Bi2 Ti3 V1 Zr3 in P6̄2m, no. 189 (on the lattice of Hf3Zr3VBi2) was studied in DFT-r2SCAN, where its computed band gap equals 0.00 eV.